## Ga₆P₅As (space group P3m1, #156), Se replacing P (Se(P)) (site 1 of 5), substituted fraction x = 1/15
PET-MAD-S 1.6 (machine-learned potential) results
ΔE_sub: 0.08 eV

## Ga3AlAs4 (space group Pmm2), Ge substituting for Al, 1 in 4
PET-OMat-S (machine-learned potential) results
ΔE_sub: 1.25 eV

## MnB₂MoO₆ (space group R3̄, #148), Cr replacing Mo (Cr(Mo)), substituted fraction x = 1/4
PBEsol results
ΔE_sub: -1.04 eV

## MoTaS₂Se₂ (space group P6̄m2, #187), Sb replacing Mo (Sb(Mo)), -3% biaxial strain in the (0001) plane (indexed on the ordered cell), 1 in 4
MACE-MPA-0 (machine-learned potential) results
remark: doubtful: it includes the strain energy of another functional's geometry
ΔE_sub: 5.51 eV

## ordered Zr₀.₅Ti₀.₅S₂ (space group P3̄m1, #164), Br replacing S (Br(S)) (next to 3 Zr), substituted fraction x = 1/16
LDA results
remark: doubtful: it includes the strain energy of another functional's geometry
ΔE_sub: -0.36 eV

## fcc In, substitutional Cd impurity (Cd(In)), substituted fraction x = 1/27
optB86b-vdW results
remark: doubtful: it includes the strain energy of another functional's geometry
ΔE_sub: 0.12 eV

## indium nitride (InN), Pb replacing In (Pb(In)), substituted fraction x = 1/18
PBEsol results
ΔE_sub: 1.72 eV

## ordered Mg₀.₅Zn₀.₅Ag₃ (space group P4/mmm, #123), Cd replacing Mg (Cd(Mg)), substituted fraction x = 1/4
LDA results
remark: doubtful: it includes the strain energy of another functional's geometry
ΔE_sub: 0.55 eV

## PbAl2O4 (space group Ama2), Ge substituting for Al, 1 in 12
SevenNet-0 (machine-learned potential) results
ΔE_sub: 3.84 eV

## Al4Se3S (space group P3m1), Sn substituting for Al (site 2 of 4), 1 in 16
r2SCAN+D3(BJ)-ATM results
ΔE_sub: 1.91 eV

## ordered Hf₀.₅Zr₀.₅SiSe₀.₇₅S₀.₂₅ (space group Cm, #8), As replacing Si (As(Si)), substituted fraction x = 1/16
LDA results
remark: doubtful: it includes the strain energy of another functional's geometry
ΔE_sub: 0.17 eV

## ordered Sn₀.₂Si₀.₈C (space group P3m1, #156), Bi replacing Sn (Bi(Sn)), substituted fraction x = 1/4
LDA results
remark: doubtful: it includes the strain energy of another functional's geometry
ΔE_sub: 3.46 eV

## FeCoNi intermetallic (space group I4mm, #107), Mn replacing Co (Mn(Co)), substituted fraction x = 1/9
r2SCAN results
remark: doubtful: it includes the strain energy of another functional's geometry
ΔE_sub: -0.33 eV

## Ge, substitutional In impurity (In(Ge)), substituted fraction x = 1/32
SevenNet-l3i5 (machine-learned potential) results
ΔE_sub: 0.45 eV

## Ni₄AuCuSn₂ intermetallic (space group R3̄m, #166), Cd replacing Sn (Cd(Sn)), substituted fraction x = 1/8
PET-OMAD-S (machine-learned potential) results
ΔE_sub: 0.67 eV

## ordered Hf₀.₅Zr₀.₅O₂ (space group P4̄m2, #115), Cu replacing Zr (Cu(Zr)), substituted fraction x = 1/4
RPBE results
remark: doubtful: it includes the strain energy of another functional's geometry
ΔE_sub: 11.59 eV

## ordered In₀.₅Al₀.₅P₀.₅As₀.₅ (space group Pmm2, #25), Se replacing P (Se(P)), substituted fraction x = 1/8
PET-OMAD-S (machine-learned potential) results
ΔE_sub: -0.41 eV

## cristobalite-type BPO4 (space group I-4), Ge substituting for B, 1 in 5
PET-OMat-S (machine-learned potential) results
ΔE_sub: 4.42 eV

## tantalum niobium nitride (TaNb₂N₃) (space group Cm, #8), C replacing N (C(N)) (next to 3 Nb and 3 Ta), substituted fraction x = 1/18
MACE-MPA-0 (machine-learned potential) results
ΔE_sub: 2.05 eV

## Hf₃Ru₂ intermetallic (space group P3̄, #147), Fe replacing Ru (Fe(Ru)) (8-fold site), substituted fraction x = 1/12
PBE results
ΔE_sub: -0.21 eV

## CuAl₂ intermetallic (space group I4/mmm, #139), Ni replacing Cu (Ni(Cu)), substituted fraction x = 1/9
PBE+D3(BJ) results
ΔE_sub: -0.89 eV

## ZrTa5C6 (space group P-3m1), S substituting for C (site 1 of 3), 1 in 24
PBEsol results
ΔE_sub: 1.18 eV

## cementite-type Pd₃P, As replacing P (As(P)), substituted fraction x = 1/8
r2SCAN results
ΔE_sub: 0.65 eV

## Mg₂AsH (space group P4/mmm, #123), Se replacing As (Se(As)), substituted fraction x = 1/8
PBE+D4 results
ΔE_sub: -0.78 eV